When a (210)-oriented surface of monoclinic Co2SiP (space group P2_1/c) is calculated with PET-MAD, on structures that it relaxed and DFT didn't (remark: on (210), O next to Si, H to P), the ΔE‡(H2O* dissociation, MLIP//MLIP) is 0.30 eV, the MLIP transition-state energy for H2O dissociation on MLIP-relaxed structures is -0.57 eV and the dissociative adsorption energy of H2O with fragments on neighboring sites, relaxed and evaluated with a machine-learned potential is -2.02 eV.

We ran PET-MAD, on structures that it relaxed and DFT didn't on a (112)-oriented surface of γ''-NbNi3 (remark: on (112), O next to Nb, H to Nb and Ni) and found that its ΔE‡(H2O* dissociation, MLIP//MLIP) is 0.52 eV and its MLIP transition-state energy for H2O dissociation on MLIP-relaxed structures is -0.28 eV.